DFT results

When Ge at a Σ = 11 (332)[1-10] symmetric tilt GB in body-centred cubic Mo (solute on the Mo site 1.9 Å away from the interface plane, boundary area of 0.93 nm² per solute atom) is calculated with r2SCAN meta-GGA (remark: this method missed its lab check), the segregation energy relative to a substitutional site in bulk Mo (negative = favorable segregation) is -0.57 eV.

We ran r2SCAN meta-GGA on In at the coincidence interface of Mo(001) with TiN(001) (substituting for Mo 3.0 Å from the interface plane, one solute atom per 0.79 nm², matched at 8:9 surface cells, rotated by 45°, TiN strained by -0.7% and -0.7%) (remark: not checked against measurements; an idealized interface, with no sites tried inside the TiN) and found that its segregation energy relative to a substitutional site in bulk Mo (negative = favorable segregation) is -0.47 eV.